Calculated properties

[HSE06 on r²SCAN geometries] non-crystalline InGaZnO4 formed by cooling at 3 kelvin per picosecond, Ga atom (bonded to 5 O at 1.90 to 2.02 Å), undefected host, quenched structure no. 3 (remark: such values missed their lab check; a learned potential made the glass): quadrupole coupling C_Q of ⁷¹Ga = -17.0 MHz
[r²SCAN] amorphous indium gallium oxide with an atomic In:Ga ratio of 2:1, Ga atom (bonded to 5 O; to 4 O without the defect; 3.68 Å from the defect) at an O vacancy holding one H (charge +1; as H on metal; the missing O was bonded to 3 In and 1 Ga; nearest metals In at 2.1 Å, Ga at 2.1 Å, In at 2.4 Å, In at 2.6 Å and In at 3.3 Å) (remark: such values missed their lab check; a learned potential made the glass; the sign means little, as η is near 1): quadrupole coupling C_Q of ⁷¹Ga = -23.2 MHz, field-gradient asymmetry η = 0.97
[HSE06 on r²SCAN geometries] amorphous Ga2O3, Ga atom (bonded to 5 O; to 4 O without the defect; 3.20 Å from the defect) at an O vacancy holding one H (charge +1; as H on metal; the missing O was bonded to 3 Ga; nearest metals Ga at 1.7 Å, Ga at 1.9 Å, Ga at 2.1 Å, Ga at 3.3 Å and Ga at 3.4 Å) (remark: such values missed their lab check; a learned potential made the glass): quadrupole coupling C_Q of ⁷¹Ga = -6.3 MHz
[LAK on r²SCAN geometries] amorphous gallium zinc oxide with an atomic Ga:Zn ratio of 1:1, Ga atom (bonded to 5 O at 1.84 to 2.06 Å), undefected host, quenched structure no. 1 (remark: such values missed their lab check; a learned potential made the glass): quadrupole coupling C_Q of ⁷¹Ga = -11.2 MHz
[r²SCAN with semicore states] a-InGaZnO (In:Ga:Zn = 2:1:2), Ga atom (bonded to 5 O at 1.88 to 2.04 Å), undefected host, quenched structure no. 1 (remark: such values missed their lab check; a learned potential made the glass): quadrupole coupling C_Q of ⁷¹Ga = 15.0 MHz
[HSE06 on r²SCAN geometries] a-InGaZnO (In:Ga:Zn = 1:2:1), Ga atom (bonded to 5 O; 3.87 Å from the defect) at an O vacancy (charge +2; the missing O was bonded to 1 In and 2 Ga; nearest metals In at 1.8 Å, Ga at 1.9 Å, Ga at 2.2 Å, Ga at 3.5 Å and Zn at 3.7 Å) (remark: such values missed their lab check; a learned potential made the glass; includes a lasting rearrangement of the glass): quadrupole coupling C_Q of ⁷¹Ga = 19.2 MHz
[LAK on r²SCAN geometries] a-InGaZnO (In:Ga:Zn = 1:3:2), Ga atom (bonded to 4 O at 1.81 to 1.89 Å) (the higher in coupling of 2 such), undefected host, quenched structure no. 7 (remark: such values missed their lab check; a learned potential made the glass; the sign means little, as η is near 1): quadrupole coupling C_Q of ⁷¹Ga = 14.2 MHz
[LAK on r²SCAN geometries] a-InGaZnO (In:Ga:Zn = 1:1:2), Ga atom (neighbours O at 1.81, 1.84 and 1.85 Å; H at 1.66 Å; nearest metal Zn at 2.98 Å; 1.66 Å from the defect) at an O vacancy holding one H (charge +1; as H on metal; the missing O was bonded to 1 Ga and 2 Zn; nearest metals Ga at 1.8 Å, Zn at 2.0 Å, Zn at 2.5 Å, Zn at 3.5 Å and Zn at 3.7 Å) (remark: such values missed their lab check; a learned potential made the glass): quadrupole coupling C_Q of ⁷¹Ga = -12.0 MHz, field-gradient asymmetry η = 0.61
[r²SCAN] amorphous indium gallium oxide with an atomic In:Ga ratio of 1:1, Ga atom (bonded to 5 O; 3.42 Å from the defect) at an O vacancy (charge +2; the missing O was bonded to 2 In and 1 Ga; nearest metals In at 2.2 Å, In at 2.4 Å, Ga at 2.8 Å, Ga at 3.1 Å and Ga at 3.4 Å) (remark: such values missed their lab check; a learned potential made the glass; includes a lasting rearrangement of the glass): quadrupole coupling C_Q of ⁷¹Ga = -18.3 MHz, field-gradient asymmetry η = 0.64
[LAK on r²SCAN geometries] amorphous indium gallium oxide with an atomic In:Ga ratio of 1:2, Ga atom (bonded to 5 O; 3.18 Å from the defect) at an O vacancy holding two H (charge 0; as two H on metals; the missing O was bonded to 1 In and 2 Ga; nearest metals Ga at 1.9 Å, In at 2.4 Å, In at 3.1 Å, Ga at 3.3 Å and Ga at 3.4 Å) (remark: such values missed their lab check; a learned potential made the glass; includes a lasting rearrangement of the glass): quadrupole coupling C_Q of ⁷¹Ga = -19.0 MHz
[r²SCAN] a-InGaZnO (In:Ga:Zn = 2:2:1), Ga atom (bonded to 4 O; 3.41 Å from the defect) at interstitial H (charge +1; as a hydroxyl; nearest metals Ga at 2.4 Å, Zn at 2.5 Å, Ga at 2.5 Å, Ga at 2.8 Å and In at 2.9 Å) (remark: such values missed their lab check; a learned potential made the glass; includes a lasting rearrangement of the glass): quadrupole coupling C_Q of ⁷¹Ga = -14.4 MHz, field-gradient asymmetry η = 0.57